Simulation summary

Q: What does scalar-relativistic r²SCAN give for a single gas-phase pair of neutral F and Se atoms (lowest-energy electronic solution found)?
A: The highest occupied orbital energy (0.15 Å apart) is -3.83 eV, the highest occupied orbital energy (0.2 Å apart) is -3.69 eV, the highest occupied orbital energy (0.25 Å apart) is -2.62 eV, the highest occupied orbital energy (0.3 Å apart) is -2.80 eV, the highest occupied orbital energy (0.35 Å apart) is -3.49 eV and the highest occupied orbital energy (0.4 Å apart) is -4.54 eV.

Task: estimate the HSE06 on r²SCAN geometries result for an O atom (bonded to 1 Ga and 2 Zn; 3.66 Å from the defect) at interstitial H (charge +1; as a hydroxyl; nearest metals Zn at 2.6 Å, In at 2.6 Å, In at 2.7 Å, Ga at 3.4 Å and Ga at 3.4 Å) in a-InGaZnO<sub>4</sub> obtained at a quenching rate of 270 K ps⁻¹ (remark: such values missed their lab check; a learned potential made the glass).
Answer: quadrupole coupling C_Q of ¹⁷O 5.64 MHz

Q: What does HSE06 ΔSCF on r²SCAN geometries give for an O atom (neighbours Ga at 1.84 Å (which has 4 O), Ga at 2.01 Å (5 O), In at 2.08 Å (6 O); 2.77 Å from the defect) at an O vacancy (charge +2; the missing O was bonded to 2 In and 1 Ga; nearest metals In at 2.1 Å, In at 2.4 Å, Ga at 2.6 Å, Ga at 3.6 Å and In at 3.7 Å) in amorphous indium-gallium oxide (1:1 In:Ga) (remark: not checked against measurements; a learned potential made the glass; includes a lasting rearrangement of the glass; without the cell's charged background, about 0.2 eV higher per unit of positive charge)?
A: The core-level O 1s binding-energy shift (relative to its element's mean in the defect-free film) is -0.64 eV.

Task: estimate the HSE06 result for substitutional F on the O site in amorphous In-Ga-O (In:Ga = 3:1) (4-fold O site, pre-defect distances 1.89/1.98 Å to Ga and 2.15/2.45 Å to In) (remark: a learned potential made the glass; not checked against measurements; one site in one model).
Answer: reaction energy of filling the O vacancy (negative if favourable) (from ½F2, charge 0 when empty and +1 when filled, Fermi level at the conduction band minimum) -5.00 eV and reaction energy of filling the O vacancy (negative if favourable) (from ½F2, charge +2 when empty and +1 when filled, Fermi level at the conduction band minimum) -3.36 eV

Q: What does LAK on r²SCAN geometries give for an O atom (bonded to 1 In and 3 Zn; to 2 In and 3 Zn without the defect; 3.92 Å from the defect) at interstitial H (charge +1; as a hydroxyl; nearest metals Zn at 2.4 Å, Zn at 2.5 Å, Zn at 2.6 Å, Zn at 2.6 Å and Zn at 2.7 Å) in amorphous indium-zinc oxide (1:5 In:Zn) (remark: such values missed their lab check; a learned potential made the glass; includes a lasting rearrangement of the glass)?
A: The quadrupole coupling C_Q of ¹⁷O is 2.20 MHz.

Task: estimate the RPBE on rescaled r²SCAN geometries result for a freestanding [100]-oriented nanowire, 0.64 nm in diameter, of Rh (No. 225) (9-atom repeat unit, axial transport at 300 K) (remark: not checked against measurements; functionals differ widely on its moments).
Answer: ballistic conductance 3.65 G₀, ballistic conductance per cross-sectional area 0.847 ×10¹⁵ S/m², ratio to the bulk's ballistic conductance per area 0.364, ratio to the bulk's conductivity (at the same constant relaxation time) 0.0990 and share of the ballistic conductance in the majority spin channel 40 %

Task: estimate the PBEsol result for wurtzite Ga<sub>0.75</sub>Sc<sub>0.25</sub>N with 4.17% B on the cation sublattice (0 GPa, one Ga<sub>34</sub>Sc<sub>12</sub>B<sub>2</sub>N<sub>48</sub> quasirandom supercell, lowest of the unconstrained ferroelectric switching paths found, 48 formula units) (remark: not checked against measurements).
Answer: switching barrier 80.9 meV per formula unit

Task: estimate the r²SCAN ΔSCF on r²SCAN+rVV10 geometries result for an O atom (in C3H5O2; bonded to C, and to Ta of the surface; one of 2 alike) of reacted EtCOOH (split into C3H5O2 (on Ta) and H (on Ta)) on bare cubic TaN(100), distorted (coverage 0.65 per nm²) (remark: not checked against measurements; the thin slab distorts; the surface is metastable, as it has a lower form; the slab is probably too thin, so it may be 0.4 eV off; other products may be lower).
Answer: core-level O 1s binding-energy shift (relative to O bonded to C in gaseous EtCOOH, after adding the adsorbate-free surface's work function) -2.26 eV, initial-state part of the O 1s shift (relative to O bonded to C in gaseous EtCOOH, after adding the adsorbate-free surface's work function) 0.75 eV and final-state (screening) part of the O 1s shift (relative to O bonded to C in gaseous EtCOOH, after adding the adsorbate-free surface's work function) -3.01 eV

Q: What does transition-state theory on optB88-vdW//r²SCAN+rVV10 (no better than guessing on published processes) give for the initial uptake of bis(ethylcyclopentadienyl)ruthenium after the inhibitor (dimethylamino)trimethylsilane (100 Pa; a full layer wherever it stays) on bare Ru(0001) versus 4H-SiC(0001), with one OH on each top Si atom (gas-phase precursor at a pressure of 10 Pa) (remark: r2SCAN+rVV10 missed its lab check on sticking probabilities; first steps on ideal surfaces, not a film's selectivity; this approach missed its lab check on selectivity; uptake on Ru(0001) is rough; uptake on hydroxylated SiC may be too high)?
A: The log10 of the uptake rate on Ru(0001) over that on hydroxylated SiC (150 °C) is 23.5, the log10 of the uptake rate on Ru(0001) over that on hydroxylated SiC (250 °C) is 19.1 and the log10 of the uptake rate on Ru(0001) over that on hydroxylated SiC (350 °C) is 16.2.

Q: What does ωB97X-D3(BJ) give for the transition state for protolytic elimination of HI from TiI₄ + HN(CH₃)₂ to form Ti(N(CH₃)₂)I3 in the gas phase (S = 0 pathway)?
A: The magnitude of the imaginary frequency is 821 cm-1 and the total Hirshfeld charge on the first reactant's atoms is -0.19 e.

Q: What does ωB97M-V//ωB97X-D3(BJ) give for In(SH)<sub>2</sub>⁻ formation through loss of neutral SH in DEA to gaseous In(SH)<sub>3</sub> (remark: not checked against measurements)?
A: The thermochemical threshold energy at 0 K is 0.46 eV.

Task: estimate the HSE06 result for the O<sub>i</sub>-O<sub>i</sub> associate in 4H-SiC (No. 186) (4H polytype, charge -1, spin 1/2, about C1 symmetry, nucleus: O with 1 C at 1.42 Å and 2 Si at 1.63 to 2.10 Å, part of the defect, 3.0 Å from the atom with the most spin) (remark: this charge is never the stable one).
Answer: principal ¹⁷O hyperfine value (smallest in size) 0.82 MHz, principal ¹⁷O hyperfine value (middle in size) 1.89 MHz, principal ¹⁷O hyperfine value (largest in size) 2.15 MHz and core-polarization part of the isotropic ¹⁷O hyperfine coupling 0.02 MHz

Task: estimate the transition-state theory on r²SCAN+rVV10 result for the reaction C4H9S* + H2 → BuSH + H* at a full inhibitor layer of butanethiol (bound by BuSH + OH* → C4H9S* + H2O; 3.1 per nm²) on amorphous Ta2O5 with 4.7 OH per nm² (1.27 nm² cell, gas at 10 Pa) (remark: this method missed its lab check on layers' densities and losses; one patch of a glass that a learned potential made; the slab has a lower form).
Answer: Arrhenius activation energy of the reaction from the adsorbed state (250 °C) 1.13 eV, log10 of the prefactor of the reaction from the adsorbed state in s⁻¹ (250 °C) 10.9, log10 of the rate constant of the reaction from the adsorbed state in s⁻¹ (250 °C) 0.1, log10 of the reverse rate constant in s⁻¹ (250 °C) 9.6, Arrhenius activation energy of desorption of the gaseous product (250 °C) 0.71 eV and log10 of the prefactor of desorption of the gaseous product in s⁻¹ (250 °C) 17.9

Q: What does r2SCAN give for Ir (No. 225) (uniaxial deformation normal to the (100) planes, Poisson effect suppressed) (remark: past the first instability in r2SCAN)?
A: The volume change (at 30% tensile strain) is 30.0 %.

Q: What does r²SCAN + a Boltzmann size-effect model give for Nb<sub>2</sub>B<sub>3</sub> (No. 63) ((110) single crystal, in-plane transport perpendicular to [001], fully diffuse surface scattering (p = 0)) (remark: not checked against measurements; its bulk resistivity comes from a calculation that missed its lab check)?
A: The thin-film resistivity at 295 K (5 nm thick) is 31.8 μΩ cm, the thin-film resistivity at 295 K (10 nm thick) is 24.2 μΩ cm and the thin-film resistivity at 295 K (20 nm thick) is 20.2 μΩ cm.

Q: What does r2SCAN give for an O vacancy filled by one H in amorphous In-Ga-Zn oxide, In:Ga:Zn atomic ratio 4:2:3 (averaged across sites) (remark: a learned potential made the glass; not checked against measurements; leaves out levels buried in the valence band, so may be too shallow; some of its traps are shallow in r2SCAN, and may ionise in a larger cell)?
A: The filled Kohn-Sham defect level relative to the conduction band minimum (charge -1) is -0.18 eV.